formula; space group; case; functional; remark; result
Ba3BiO; Pm-3m; -; PBEsol+D3(BJ); -; D(E) averaged from about 0.2 eV below to about 0.2 eV above E_F 0.527 states/eV per atom
Mo3Cr5; P4/mmm; -; BEEF-vdW; -; calculated E_g 0.00 eV
VMoPd8; P4/m; -; r2SCAN; -; calculated E_g 0.00 eV
LaIr2GaSi; I4mm; -; PBEsol; -; volume 17.8 Å³ per atom
HfTa2C; Cmmm; -; LDA; doubtful: it includes the strain energy of another functional's geometry; ΔH_f -0.43 eV atom⁻¹
Fe3GaCd2; P4/mmm; -; LDA; doubtful: it relaxed to a cell whose proportions differ from the given one's by over 8%; volume 13.5 Å³ per atom
tin monocarbide; P3m1; -; HSE06; -; conduction-band effective mass 0.12 m_e
CdCoC4N4Se4; I-4; -; r2SCAN; doubtful; hole effective mass (harmonic mean over directions) 2.753 m_e
Sc4AsS4; C2/m; +1.5% uniaxial strain along [100]; MACE-MPA-0 (machine-learned potential); -; "strain energy 1.349 meV/atom; stress along the uniaxial loading direction (positive for tension) 1.391 GPa"
BaCa2Zn2CdIn; R3m; -; optB88-vdW; -; ΔH_f -0.32 eV atom⁻¹
BaRu2BiP; I4mm; -; PBEsol; -; compression modulus 71 GPa
MgNi2Al; P4/mmm; -; LDA; -; compression modulus 134 GPa
ZrPtSe3Te; Cm; -; rev-vdW-DF2; -; D(E) averaged from about 0.2 eV below to about 0.2 eV above E_F 0.273 states/eV per atom
ScIrCoSn; F-43m; -; WC; -; "D(E) averaged from about 0.2 eV below to about 0.2 eV above E_F 0.334 states/eV per atom; average Fermi velocity 4.872 10⁵ m/s; near-E_F spin polarization 80.62 %; highest spin magnetic moment among all atomic sites 1.054 μB"
YGeTaO6; P312; -3% (0001) biaxial strain, out-of-plane dimension fixed; LDA; -; conduction-band effective mass 0.70 m_e
alpha-trilithium nitride; -; (0001) biaxial strain, ε = +1.2%; TASK; -; conduction-band effective mass 0.34 m_e